compound, symmetry, case, theory, surface energy σ [J m-2]
LaTiTaO₆(210) surface, No. 33, -, DFT (r2SCAN), 1.03
hafnium carbodiimide(010) surface, No. 60, -, r2SCAN+rVV10, 0.66
GdNiO2, C2/m, (11-1) surface, r2SCAN+U, 0.75
NbBe₂(10-12) surface, No. 194, -, r2SCAN+rVV10, 2.95